{"compound": "Co2WGe3", "space_group": "P-4m2", "method": "MACE-MPA-0 (machine-learned potential)", "arithmetic mean of the Voigt and Reuss shear moduli [GPa]": 59.23, "Young's modulus (Voigt–Reuss–Hill average) [GPa]": 157.9, "single-crystal elastic constant C11 [GPa]": 236.5, "single-crystal elastic constant C12 [GPa]": 107.3, "single-crystal elastic constant C13 [GPa]": 116.5, "single-crystal elastic constant C33 [GPa]": 270.1}
{"compound": "ZrSe3", "space_group": "P21/m", "system": "+1.6% uniaxial strain along [001]", "method": "HSE12s", "calculated E_g (direct) [eV]": 1.334}
{"compound": "WC-type molybdenum monocarbide", "method": "SCAN", "volume [Å³/atom]": 10.3}
{"compound": "KMnAs", "space_group": "P4/nmm", "system": "same cell size and shape as BaMnAs", "method": "PBEsol+DMFT", "maximum long-time d-shell magnetic moment in the paramagnetic phase [μ_B]": 2.829, "maximum equal-time d-shell moment [μ_B]": 3.185}
{"compound": "Mn2Rh3Sb", "space_group": "P-3m1", "system": "+3% equibiaxial strain in (0001)", "method": "HSE06", "DOS near E_F (about ±0.2 eV) [states/eV per atom]": 0.234, "spin polarisation near the Fermi level [%]": 64.19, "maximum local spin moment [μ_B]": 4.230}
{"compound": "Li5RhO4", "space_group": "C2/m", "method": "MACE-MPA-0 (machine-learned potential)", "volume [Å³/atom]": 10.5}
{"compound": "Ag2CuSbTe4", "space_group": "I-42m", "method": "MACE-MPA-0 (machine-learned potential)", "E_f [eV/atom]": -0.06}
{"compound": "CuAuAgSn2", "space_group": "P3m1", "method": "PBEsol", "DOS near E_F (about ±0.2 eV) [states/eV per atom]": 0.426}
{"compound": "LiRu3C", "space_group": "Pm-3m", "method": "SevenNet-l3i5 (machine-learned potential)", "wavenumber of the lowest-lying optical phonon at the Brillouin zone centre (negative if imaginary) [1/cm]": -78.02}
{"compound": "WSnS4", "space_group": "Cm", "method": "r2SCAN+D3(BJ)", "density ρ [g/cm3]": 5.732, "average nearest-neighbor distance ⟨d_NN⟩ [Å]": 2.441, "unit cell dimension a [Å]": 12.07, "b lattice parameter [Å]": 3.363, "length of lattice vector c [Å]": 6.244, "cell angle beta (conventional cell) [degrees]": 100.0}
{"compound": "ZnGd3O", "space_group": "R-3m", "system": "on the lattice of MgGd3O", "method": "r2SCAN", "elastic Debye temperature θ_D [K]": 255.1}
{"compound": "ordered Sr0.5Ca1.5RuGa", "space_group": "Cm", "system": "[010], [100] shear strain component = +2.25%", "method": "HSE06", "DOS near E_F (about ±0.4 eV) [states/eV per atom]": 0.552, "E(ε) − E(0) [meV/atom]": 0.723, "shear stress σ_s [GPa]": 0.354}
{"compound": "ordered Ta3Ga0.5Al0.5", "space_group": "P-6m2", "method": "MACE-MPA-0 (machine-learned potential)", "remark": "without LO-TO splitting", "highest optical phonon frequency at Γ [1/cm]": 235}
{"compound": "Fe2Co3Pd2", "space_group": "C2/m", "method": "PBEsol+DMFT", "maximum long-time d-shell magnetic moment in the paramagnetic phase [μ_B]": 2.291, "maximum equal-time d-shell moment [μ_B]": 2.634}
{"compound": "MgAgAs-type ScAuSn", "method": "r2SCAN", "relative total energy (P-62m phase taken as zero) [meV/atom]": -198.6}
{"compound": "InCrBF6", "space_group": "P1", "system": "spins parallel", "method": "HSE06", "calculated bandgap energy [eV]": 3.67}